monoclinic GaNbSbO₅ (#15)
functional: r2SCAN+rVV10
formation energy: -2.21 eV per atom

PaUOs4 (F-43m)
functional: DFT (r2SCAN)
largest atomic moment: 1.90 μB
magnetisation: 0.27 T
size of the spin polarisation at Fermi level: 26 %
lead of parallel spins over the best other order: 36 meV per magnetic atom

rhombohedral PdTe₄ (#166)
functional: r2SCAN+rVV10
formation energy: -0.12 eV per atom

zavaritskite (BiOF), (001) face
functional: DFT (r2SCAN)
ionization potential: 6.54 eV

TaNbSb2 (C2/m)
functional: r2SCAN+rVV10
volume: 21.2 Å³ per atom

orthorhombic CuTiSbS₄ (#31)
functional: r2SCAN+rVV10
formation energy: -0.82 eV per atom

monoclinic SnMo₂O₇ (#15)
functional: r2SCAN+rVV10
remark: the magnetic order is undecided
largest atomic moment: 0.07 μB
magnetisation: 0.02 T
size of the spin polarisation at Fermi level: 38 %
lead of parallel spins over the best other order: 1 meV per magnetic atom

orthorhombic VSn₂ (#70)
functional: DFT (r2SCAN)
formation energy: -0.05 eV per atom

TiW4Si3 (I4/mcm), (211) surface
functional: DFT (r2SCAN)
work function: 4.51 eV

orthorhombic V₃GaC (#63)
functional: r2SCAN+DMFT at 600 K with a fixed double counting, paramagnetic
paramagnet's gap by DMFT: 0.0 eV
mass enhancement by DMFT: 1.24
electronic heat capacity coefficient γ by DMFT, per formula unit: 7.1 mJ/(mol K²)
largest instantaneous local moment along one axis by DMFT: 1.80 μB
paramagnet's largest lasting local moment along one axis by DMFT: 0.12 μB

monoclinic K₅NaHg₃PbSn₂ (#12)
functional: r2SCAN+rVV10
formation energy: -0.28 eV per atom

hexagonal Sr₂MgIn₂N₄ (#187)
functional: DFT (r2SCAN)
net magnetic moment: 0.00 μB per atom

triclinic PdHf₂O₅ (#2)
functional: DFT (r2SCAN)
volume: 11.8 Å³ per atom

tetragonal VCr₃Al₂ (#99)
functional: DFT (r2SCAN)
bulk modulus: 113 GPa

CeV3O9 (P-1)
functional: DFT (r2SCAN)
formation energy: -2.78 eV per atom

trigonal BaIn₂BiSb (#164)
functional: r2SCAN+rVV10
density: 6.38 g/cm³
energy above competing phases: 15 meV/atom
cohesive energy: 3.16 eV/atom
states at Fermi level: 0.00 per eV per atom

SrLa3SbSe4 (Cmc21)
functional: DFT (r2SCAN)
net magnetic moment: 0.00 μB per atom

In2Sn2S5 (C2/m)
functional: r2SCAN+rVV10
formation energy: -0.59 eV per atom

monoclinic MgGeO₂(OH)₂ (#6)
functional: HSE06+D3
calculated least direct gap: 5.58 eV

monoclinic HgZn₂In₄Se₉ (#5)
functional: r2SCAN+rVV10
density: 5.79 g/cm³
energy above competing phases: 11 meV/atom
cohesive energy: 3.11 eV/atom

tetragonal BaTa₃Zn₅ (#139)
functional: DFT (r2SCAN)
net magnetic moment: 0.00 μB per atom

monoclinic MgB₂C₆ (#14)
functional: hybrid DFT (HSE06)
calculated band gap: 0.91 eV

cubic LiCuMn₃Se₄ (#215)
functional: DFT (r2SCAN)
shear modulus: 14 GPa
Young's modulus: 38 GPa

monoclinic AlHf₃N₅ (#8)
functional: DFT (r2SCAN)
formation energy: -1.69 eV per atom